CaZn₂Bi₂ (#164), (101̄1)-oriented surface, 10.4-Å-thick slab by PBEsol+D3(BJ) (remark: doubtful: it includes the strain energy of another functional's geometry) -> surface energy per unit area 0.65 J/m^2